- MgGeO₂ (001) surface (No. 62), 10.1 Å thick: DFT (LDA) ionization energy 5.66 eV
- SnGeSeTe (R3m), (11-20) surface, 8.4 Å film: r2SCAN+rVV10 ionization energy 4.98 eV
- WZ GaAs (101̄0) surface, 10.4 Å thick: HSE06@PBE ionization energy 5.23 eV; vs expt.: GaAs (F-43m): ionisation energy = 5.5 eV (sum of gap and electron affinity)
- AgO (I41/a), (001) surface, 11.5 Å film: LAK ionization energy 6.07 eV
- W2Mo2S5Se3 (Cm), sheet, 1 layer: r2SCAN+D3(BJ) (remark: doubtful) ionization energy 5.66 eV
- cubic K₃Sb (110) surface, 8.7 Å thick: DFT (LDA) ionization energy 3.08 eV; vs expt.: K3Sb (phase not stated): ionisation energy = 2.6 eV (film, effective photoemission threshold of photocathode)
- tetragonal AgGaS₂ (110) surface, 6.1 Å thick: DFT-PBE ionization energy 6.00 eV
- Sb₂SeTe₂ (No. 160), ultrathin sheet, 3-layer stack: PBE+D3(BJ) (remark: doubtful) ionization energy 5.11 eV
- SrCdF₄ (112̄0) surface (No. 166), 4.0 Å thick: DFT-PBEsol ionization energy 7.11 eV
- Ga₂AlAs₃ (010) surface (No. 44), 18.3 Å thick: HSE06@PBE ionization energy 5.42 eV
- orthorhombic tridymite (SiO₂) (No. 20), (110) face, 4.4 Å thick: HSE06@PBE ionization energy 9.74 eV; vs expt.: SiO2 (amorphous): ionisation energy = 9.4 eV
- 2H-SiC (112̄0) surface, film thickness: 7.7 Å, termination: H: DFT-PBEsol ionization energy 5.15 eV